DFT results

r2SCAN meta-GGA gives F at a Σ = 13 (510)[001] symmetric tilt GB in body-centred cubic Mo (most stable site, solute coverage of 1 atom per 0.76 nm²) a nearest Mo neighbour distance from the F solute of 2.11 angstrom, a Q_Bader(F solute) of -0.82 e and a volume of the Voronoi polyhedron around the F solute of 14.6 Å^3.